PBEsol predicts that LaPdMnGe2 [I-4m2] has an electronic DOS in a window of about ±0.4 eV centered on the Fermi energy of 0.582 states/eV per atom, a spin polarization ratio near the Fermi energy of -3.35 % and a largest local magnetic moment (spin contribution) of 3.357 μB.

vdW-DF-cx gives vanadium-site Sb in C15 Laves phase TaV2 (1 out of 16) an electronic DOS in a window of about ±0.4 eV centered on the Fermi energy of 0.967 states/eV per atom.

r²SCAN predicts that Ge-site As in hexagonal Ga3Ge2Mg3Pt [P-62m] (16.7% As-doped) (remark: doubtful) has an electronic DOS in a window of about ±0.4 eV centered on the Fermi energy of 0.149 states/eV per atom.

r²SCAN predicts that cubic AuLaYZn [F-43m] has an electronic DOS in a window of about ±0.4 eV centered on the Fermi energy of 0.794 states/eV per atom.

LDA gives Zr-site Ta (site 1 of 2) in trigonal Hf3Se6Te4Zr2 [P3m1] (1 out of 6) an electronic DOS in a window of about ±0.4 eV centered on the Fermi energy of 0.300 states/eV per atom.

mBEEF gives a neutral La antisite on the Al site in rhombohedral Al2LaPd4Zn [R-3m] (simulation box of 32 atoms) an electronic DOS in a window of about ±0.4 eV centered on the Fermi energy of 0.432 states/eV per atom.

r²SCAN predicts that Mo-site Li in CGaMo2 MAX phase [P6_3/mmc] (1 out of 16) has an electronic DOS in a window of about ±0.4 eV centered on the Fermi energy of 0.507 states/eV per atom.

PBEsol gives a neutral N interstitial in Zr6CN [P-31c] (32-atom cell) an electronic DOS in a window of about ±0.4 eV centered on the Fermi energy of 0.886 states/eV per atom.

r²SCAN gives Nb-site Si in L12 NbRu3 (25% Si-doped) an electronic DOS in a window of about ±0.4 eV centered on the Fermi energy of 1.010 states/eV per atom.

BEEF-vdW gives a neutral La-site vacancy in trigonal As2BaLaPd2 [P-3m1] (simulation box of 24 atoms) an electronic DOS in a window of about ±0.4 eV centered on the Fermi energy of 0.713 states/eV per atom.

PBEsol+SOC gives PrY3Cu8P8 [I4mm] an electronic DOS in a window of about ±0.4 eV centered on the Fermi energy of 0.505 states/eV per atom, a largest local magnetic moment (spin contribution) of 1.948 μB and a largest orbital moment magnitude on any atom of 1.655 μB.

PBEsol predicts that a neutral As-on-Sb antisite in La6Sb2AsTe3 [P-1] (36-atom cell) has an electronic DOS in a window of about ±0.4 eV centered on the Fermi energy of 0.453 states/eV per atom.